Simulation summary

With PBEsol+DMFT at 600 K with no U on the anions, paramagnetic, at long wavelengths, we obtain for FeIn(BO3)2 [R-3] a long-wavelength index of refraction from dynamical mean-field theory of 1.89.
Calculations on NiGe(BO3)2 [R-3] with r2SCAN+DMFT at 600 K with no U on the anions, paramagnetic, at long wavelengths yield a long-wavelength index of refraction from dynamical mean-field theory of 1.87.
With r2SCAN+DMFT at 600 K with no U on the anions, paramagnetic, at long wavelengths, we obtain for GdNiO2 [C2/m] a long-wavelength index of refraction from dynamical mean-field theory of 2.11.
Calculations on CrBO3 [R-3c] with r2SCAN+DMFT at 600 K with no U on the anions, paramagnetic, at long wavelengths yield a long-wavelength index of refraction from dynamical mean-field theory of 2.03.
With PBEsol+DMFT at 600 K with no U on the anions, paramagnetic, at long wavelengths, we obtain for farringtonite-type Co3(PO4)2 [P21/c] a long-wavelength index of refraction from dynamical mean-field theory of 1.70.
Calculations on ZnMnCl4 [P21/c] (double counting: following, bands: r2scan, kelvin: 600, wavelength: 633) with r2SCAN+DMFT at 600 K with no U on the anions, paramagnetic, at long wavelengths yield a long-wavelength index of refraction from dynamical mean-field theory of 1.81.
Calculations on åkermanite-type Ba2CoGe2O7 with PBEsol+DMFT at 600 K with no U on the anions, paramagnetic, at long wavelengths yield a long-wavelength index of refraction from dynamical mean-field theory of 1.87.
Calculations on pyroxene CaMnGe2O6 with PBEsol+DMFT at 600 K with no U on the anions, paramagnetic, at long wavelengths yield a long-wavelength index of refraction from dynamical mean-field theory of 1.95.
Calculations on PtVO4 [I41md] with r2SCAN+DMFT at 600 K with no U on the anions, paramagnetic, at long wavelengths yield a long-wavelength index of refraction from dynamical mean-field theory of 3.701.
Calculations on SrV2O6 [Pnma] with r2SCAN+DMFT at 600 K with no U on the anions, paramagnetic, at long wavelengths yield a long-wavelength index of refraction from dynamical mean-field theory of 2.245.
Calculations on Mn3Se2S4 [Pbca] (double counting: following, bands: r2scan, kelvin: 600, wavelength: 633) with r2SCAN+DMFT at 600 K with no U on the anions, paramagnetic, at long wavelengths yield a long-wavelength index of refraction from dynamical mean-field theory of 2.971.
With r2SCAN+DMFT at 600 K with no U on the anions, paramagnetic, at long wavelengths, we obtain for Li3Mn2Cl8 [P2/c] (double counting: following, bands: r2scan, kelvin: 600, wavelength: 633) a long-wavelength index of refraction from dynamical mean-field theory of 1.859.
Calculations on FeO [Immm] with PBEsol+DMFT at 600 K with no U on the anions, paramagnetic, at long wavelengths yield a long-wavelength index of refraction from dynamical mean-field theory of 2.069. In the lab, FeO (wüstite, Fm-3m) shows a refractive index of 2.32 (at 589 nm).
With PBEsol+DMFT at 600 K with no U on the anions, paramagnetic, at long wavelengths, we obtain for MnWO4 [P2/c] a long-wavelength index of refraction from dynamical mean-field theory of 2.387. In the lab, it shows a refractive index of 2.22 (huebnerite, at 589 nm).
Calculations on double perovskite Mn2CrSbO6 with r2SCAN+DMFT at 600 K with no U on the anions, paramagnetic, at long wavelengths yield a long-wavelength index of refraction from dynamical mean-field theory of 2.13.
Calculations on CaMgFe2Ti4O12 [Immm] (double counting: following, bands: pbesol, kelvin: 600, wavelength: 633) with PBEsol+DMFT at 600 K with no U on the anions, paramagnetic, at long wavelengths yield a long-wavelength index of refraction from dynamical mean-field theory of 2.735.
With r2SCAN+DMFT at 600 K with no U on the anions, paramagnetic, at long wavelengths, we obtain for NiNb2O4(SO3)2 [P-1] a long-wavelength index of refraction from dynamical mean-field theory of 2.07.
Calculations on BaCoO2 [P3121] with PBEsol+DMFT at 600 K with no U on the anions, paramagnetic, at long wavelengths yield a long-wavelength index of refraction from dynamical mean-field theory of 2.052.
With PBEsol+DMFT at 600 K with no U on the anions, paramagnetic, at long wavelengths, we obtain for MnPdTeO6 [P-31c] a long-wavelength index of refraction from dynamical mean-field theory of 2.70.
Calculations on MnPdSO6 [P-31c] with PBEsol+DMFT at 600 K with no U on the anions, paramagnetic, at long wavelengths yield a long-wavelength index of refraction from dynamical mean-field theory of 2.80.
With PBEsol+DMFT at 600 K with no U on the anions, paramagnetic, at long wavelengths, we obtain for CoSn(BO3)2 [R-3] a long-wavelength index of refraction from dynamical mean-field theory of 1.927.
Calculations on NiMnSc2O6 [P21/c] with r2SCAN+DMFT at 600 K with no U on the anions, paramagnetic, at long wavelengths yield a long-wavelength index of refraction from dynamical mean-field theory of 2.31.
With PBEsol+DMFT at 600 K with no U on the anions, paramagnetic, at long wavelengths, we obtain for BaMn2O4 [Pbcm] (double counting: following, bands: pbesol, kelvin: 600, wavelength: 633) a long-wavelength index of refraction from dynamical mean-field theory of 2.24.
With PBEsol+DMFT at 600 K with no U on the anions, paramagnetic, at long wavelengths, we obtain for orthorhombic LaFeO3 [Pnma] (double counting: following, bands: pbesol, kelvin: 600, wavelength: 633) a long-wavelength index of refraction from dynamical mean-field theory of 2.22.